DFT results

At the r²SCAN level, the interstitial-substitutional H-O pair, with O replacing Ni and displaced from the ideal lattice site, in NiSi (space group Pnma) (MnP prototype, 96-site cell, d = 2.53 Å, non-overlapping host neighbour shells, H neighbours: 1 Si + 2 Ni, O neighbours: 3 Si) shows a displacement of O off the lattice site of 1.12 Å.